compound  space group  case  functional  result
SrPt2SnAs  P21/m  (010) slab, 6.7 Å thick film  HSE06  workfunction 3.90 eV
MgLa2MoO6  R-3  neutral V_O defect, vs. pure elements, 30 atoms/cell  r2SCAN  E_f 5.32 eV
Hf2TiSiO8  I-4m2  Al_Si defect, 1/4 substitution  MGGAC  total spin moment per cell 1.01 μB; maximum site-projected spin moment 0.141 μB
HfZrV4  F-43m  neutral Vac_Hf defect, vs. pure elements, 24 atoms/cell  PET-OMat-S (machine-learned potential)  E_f 3.22 eV
Sr2Pt2InSn3  Cm  -  HSE06  density of states N(E) averaged over approximately E_F ± 0.2 eV 0.326 states/eV per atom
SrCaY4S8  R3m  neutral S_i defect, 28-atom simulation cell  B1WC  theoretical width of the largest electronic gap close to E_F 3.113 eV; theoretical gap between the highest occupied and lowest unoccupied levels 3.113 eV
PdNi2Ge2  Pm  (010) slab, 9.2 Å thick film  r2SCAN+rVV10  γ_surf 1.76 J m-2
Sc5Ti3N8  R-3m  neutral V_N defect (next to 4 Sc and 2 Ti), vs. pure elements, 32 atoms/cell  MACE-MPA-0 (machine-learned potential)  E_f 3.92 eV